Simulation summary

PET-MAD-S 1.6 (machine-learned potential) run on La-Pd-Rh compound La4Pd3Rh in P-1, triclinic, P1 ordered phase, 50% dissimilar pairs finished: volume per atom = 25 Å3/atom